Simulation summary

| compound | space group | case | method | remark | result |
|---|---|---|---|---|---|
| clean (010)-oriented NiSi surface (Pnma convention, b shorter than a and c) | - | C atom (bonded to H, 2 C and Mg; one of 5 alike) of adsorbed MgCp2 (with a ligand detached from its metal), adsorption density 0.89 nm⁻² | r²SCAN ΔSCF on r²SCAN+rVV10 geometries | not checked against measurements; the thin slab distorts; the surface is metastable, as it has a lower form; partly dissociated, with a bond stretched by over 18%; at best metastable, as a reacted form is lower; a charge-transfer final state, so the main line may lie higher | core-level C 1s binding-energy shift (relative to C bonded to H, 2 C and Mg in gaseous MgCp2, after adding the adsorbate-free surface's work function) -0.89 eV; final-state (screening) part of the C 1s shift (relative to C bonded to H, 2 C and Mg in gaseous MgCp2, after adding the adsorbate-free surface's work function) -1.59 eV |
| rock salt Zn0.67Mg0.33O with Zr on 4.17% of the cation sites and compensating vacancies on 4.17% of the cation sites | - | stress-free, one quasi-random Zn28Mg16Zr2O48 cell | DFT (LDA) | not checked against measurements | unit-cell dimension a 4.215 angstrom |
| lone Cu adatom on biaxially stretched graphene (1.5% tensile strain) | - | - | r²SCAN+rVV10 | this method missed its lab check on barriers | ΔE_hop, easy direction 0.006 eV |
| baddeleyite-type hafnium(IV) oxide | - | Ba_Hf-Sn_Hf complex, charge -1, spin 1/2, about C1 symmetry, nucleus: Hf with 7 O at 2.02 to 2.32 Å, 2.11 Å from the atom with the most spin | DD-PBE0 on HSE06 geometries | - | integrated spin magnetization in the atom's Voronoi volume -0.001 electrons |
| pristine GaAs(110) | - | Si atom (bonded to 2 N and 2 C) of intact adsorbed SiMe2(NMe2)2, adsorption density 0.74 nm⁻² | PBEsol ΔSCF on r²SCAN+rVV10 geometries | its lab check passed, but had no case like this | Si 2p3/2 binding energy (referenced to the vacuum level of the adsorbate-free surface, calibrated to one measured line) 106.36 eV |
| dried amorphous SiO2, with strained, exposed Si and 1.4 free OH per nm² | - | C atom (bonded to 3 H and C; one of 6 alike) of intact adsorbed SiH2(NHtBu)2, coverage 0.69 per nm² | HSE06 ΔSCF on r²SCAN+rVV10 geometries | its lab check passed, but had no case like this; one small patch, and a learned potential made the glass; the surface is metastable, as it has a lower form | C 1s binding energy (referenced to the vacuum level of the adsorbate-free surface, calibrated to one measured line) 290.86 eV |
| Cu2O | Pn-3m | Cl on O's site next to a vacancy of O, in its lowest form at each charge | HSEsol | the supercell may bias an open shell's anisotropy; not checked against measurements | algebraically smallest eigenvalue of Pij, the elastic dipole tensor, in the 0 charge state (positive if the crystal expands) -11.1 eV; second-largest principal component of the elastic dipole tensor for charge state 0 (positive if the defect expands the lattice) -10.6 eV; largest eigenvalue of the defect force-dipole tensor at charge 0 (positive when the defect expands the lattice) -1.4 eV |
| aqueous [Co(H2PO4)2(H2O)4]⁺ | - | octahedral, singlet, ligand bound by 2 phosphoryl O, protonated at phosphoryl O ×4; ligand, in any protonation state: phosphate | ωB97M-V/SMD//B3LYP-D4 with no outer waters | - | Wiberg bond order between Co and the ligand's phosphoryl O 0.41; lowest Co–OH2 Wiberg bond index 0.32; WBI_max(Co–OH₂) 0.37 |
| gaseous PMe3 | - | name: trimethylphosphine | binary-encounter-Bethe (BEB) theory on G0W0 levels//ωB97X-D3(BJ) | not checked against measurements | ⟨σ_ion v⟩ for Maxwellian electrons at kT_e = 2 eV 4.8e-16 m³/s; ⟨σ_ion v⟩ for Maxwellian electrons at kT_e = 3 eV 3.4e-15 m³/s; ⟨σ_ion v⟩ for Maxwellian electrons at kT_e = 5 eV 2.1e-14 m³/s; ⟨σ_ion v⟩ for Maxwellian electrons at kT_e = 10 eV 1e-13 m³/s |
| reaction AlI* → Al* + I* on Al-terminated D023-ZrAl3(110) | - | - | RPBE//rev-vdW-DF2 | this method puts whole depositions too far uphill | reaction energy with each species adsorbed separately -0.36 eV |
| magnesium aluminium oxide spinel | Fd-3m, no. 227 | point defect W_i | DFT-r2SCAN | - | nearest-neighbour W–O distance, charge state +4 1.95 angstrom; nearest-neighbour W–O distance, charge state +3 2.06 angstrom; nearest-neighbour W–O distance, charge state +2 2.12 angstrom; nearest-neighbour W–O distance, charge state +1 1.85 angstrom; nearest-neighbour W–O distance, charge state 0 1.83 angstrom; nearest-neighbour W–O distance, charge state -1 1.90 angstrom |
| Zn2SnO4 (P4122), with 6.25% of Zn replaced by Zr (1.5 × 10^21 cm^-3) | - | charge-neutral periodic doping, site bonded to 6 oxygen atoms, cell fixed to the undoped r2SCAN lattice, dopant site symmetry 2, no spin-orbit interaction | DFT-r2SCAN | not checked against measurements; another form is close in energy, and other methods may prefer it | no. of mobile electrons per dopant atom 2 |